{"compound": "rhodium aluminide", "space_group": "Pm3̄m", "system": "bromine trapped by the aluminum vacancy, Br adjacent to 8 Rh and 6 Al, including the cost of creating the vacancy, HBr as Br source with H₂ as by-product, elemental reservoir for the removed Al", "method": "RPBE on rescaled r²SCAN geometries", "remark": "not checked against measurements", "energy of solution ΔE_sol (ZPE not included) [eV]": 5.76, "energy of dissolution (r2SCAN ZPVE included) [eV]": 5.76}
{"compound": "Mn interstitial in carbon-doped oxide (SiCOH) with CH3:Si = 2:3", "system": "q = +2 e, Fermi level in mid-gap, arithmetic mean over the global-minimum sites of the cells", "method": "r²SCAN", "remark": "not checked against measurements; the glass is a bond-switching model", "solution energy referenced to bulk Mn [eV]": 2.57, "solution energy relative to an isolated Mn atom [eV]": -0.65}
{"compound": "tantalum nitride", "space_group": "P6̄m2", "system": "Snᵢ center", "method": "PBEsol on r²SCAN geometries", "remark": "not checked against measurements; it pushes an atom of N off its site", "solution energy of Sn relative to bulk Sn [eV]": 14.71}
{"compound": "Ta₄N₅ (tantalum nitride)", "space_group": "I4/m", "system": "Ga_N center, most favorable crystallographically distinct site, rich conditions limited only by the pure elements or spontaneous vacancies, no other intermetallics or compounds included", "method": "PBEsol on r²SCAN geometries", "remark": "not checked against measurements", "solution energy of Ga under Ta-rich conditions, relative to bulk Ga [eV]": 2.47, "solution energy of Ga under N-rich conditions, relative to bulk Ga [eV]": 4.73}
{"compound": "dititanium nitride", "space_group": "P4₂/mnm", "system": "helium trapped by the titanium vacancy, He coordination: 3 N, includes vacancy creation, reference states: gaseous He, pure element for removed Ti", "method": "RPBE on rescaled r²SCAN geometries", "remark": "not checked against measurements", "energy of solution ΔE_sol (ZPE not included) [eV]": 4.79, "energy of dissolution (r2SCAN ZPVE included) [eV]": 4.87}
{"compound": "interstitial Ru in amorphous WO₃", "system": "q = +1 e, Fermi level in mid-gap, arithmetic mean over the global-minimum sites of the cells", "method": "r²SCAN+rVV10 on r²SCAN geometries", "remark": "not checked against measurements; a learned potential made the glass; the glass settled further in some cells; charge or spin leaves the guest in some cells", "solution energy referenced to bulk Ru [eV]": 0.31, "solution energy relative to an isolated Ru atom [eV]": -6.36}
{"compound": "titanium carbide", "space_group": "Fm3̄m", "system": "Ga_C center", "method": "r²SCAN", "remark": "not checked against measurements", "Ga impurity formation energy, referenced to bulk Ga and diamond [eV]": 3.87}
{"compound": "RuTi intermetallic", "space_group": "Pm3̄m", "system": "Si_Ru center, chemical-potential range limited by precipitation of the pure elements or by vacancies forming spontaneously, without other compounds as competing phases", "method": "RPBE on r²SCAN geometries", "remark": "not checked against measurements", "solution energy of Si under Ru-rich conditions, relative to bulk Si [eV]": 0.88, "solution energy of Si under Ti-rich conditions, relative to bulk Si [eV]": -0.60}
{"compound": "rhenium", "space_group": "P6₃/mmc", "system": "Fe_Re center", "method": "r²SCAN", "remark": "not checked against measurements", "solution energy of Fe relative to bulk Fe [eV]": 0.60}
{"compound": "Ta₂AlC (tantalum aluminum carbide)", "space_group": "P6₃/mmc", "system": "Li_Ta center", "method": "optB86b-vdW on r²SCAN geometries", "remark": "not checked against measurements", "dissolution energy of Li with elemental bulk Li and Ta as reference states [eV]": 1.49}
{"compound": "interstitial Ge in amorphous Si₂N₂O", "system": "charge state 0, averaged over the lowest-energy site in each cell", "method": "PBEsol on r²SCAN geometries", "remark": "not checked against measurements; a learned potential made the glass; the guest binds to a flaw of the glass in some cells", "solution energy referenced to bulk Ge [eV]": 1.32, "solution energy relative to an isolated Ge atom [eV]": -2.83}
{"compound": "ScAl", "space_group": "Pm-3m", "system": "Na on Sc's site", "method": "RPBE on r²SCAN geometries", "remark": "not checked against measurements", "dissolution energy of Na with elemental bulk Na and Sc as reference states [eV]": 1.47}